[r2SCAN+rVV10] polar orthorhombic (Pca21) ZrO₂ with Ge on 6.25% of the cation sites, film orientation (001), biaxial strain +2%, alloy model: one Zr₃₀Ge₂O₆₄ SQS, domain state: single, tensor axes: 1 = long axis, 3 = P direction from the fluorite reference (remark: not checked against measurements): effective piezoelectric coefficient d33,f of a clamped film along the film normal = -6.88 pm/V
[DFT (r2SCAN)] w-AlN:Y with Y at 8.33% of cation sites, (0001) film, biaxial strain ε = +2%, one Al₄₄Y₄N₄₈ quasirandom cell, no domain walls (remark: the same calculation in r2SCAN+rVV10 missed its lab check): effective piezoelectric coefficient d33,f of a clamped film along the film normal = 7.21 pm/V
[DFT (PBEsol)] polar orthorhombic (Pca21) Hf₀.₅Zr₀.₅O₂ with Mg on 3.12% of the cation sites and compensating vacancies on 1.56% of the O sites, film orientation (111), biaxial strain 0%, alloy model: one Zr₁₆Hf₁₅MgO₆₃ SQS, domain state: single, tensor axes: 1 = long axis, 3 = P direction from the fluorite reference (remark: not checked against measurements): effective piezoelectric coefficient d33,f of a clamped film along the film normal = -1.75 pm/V
[r2SCAN+rVV10] wurtzite AlN with Ca on 16.7% of the cation sites and Hf on 16.7% of the cation sites, (0001) film at -3% biaxial strain, one quasi-random Al32Ca8Hf8N48 cell, single domain (remark: this method missed its lab check): effective piezoelectric coefficient d33,f of a clamped film along the film normal = 3.65 pm/V